Computed values

Calculations on the initial uptake of methoxo(methyl)bis(methylcyclopentadienyl)hafnium with no inhibitor on OH-terminated amorphous WO$_3$ (4.1 groups/nm², a model for natively oxidized W) compared to OH-terminated amorphous SiO$_2$ (4.1 groups/nm²) (precursor at 10 Pa) with transition-state theory on HSE06-D3(BJ)//r2SCAN+rVV10 (no better than guessing on published processes) (remark: r2SCAN+rVV10 missed its lab check on sticking probabilities; first steps on ideal surfaces, not a film's selectivity; one patch of a glass that a learned potential made; the reference surface relaxed to a lower form; the slab has a lower form; this approach missed its lab check on selectivity; uptake on oxidised W may be too high) yield a log10 of the uptake rate on oxidised W over that on SiO2 (150 °C) of 0.0, a log10 of the uptake rate on oxidised W over that on SiO2 (250 °C) of 0.4 and a log10 of the uptake rate on oxidised W over that on SiO2 (350 °C) of 1.3.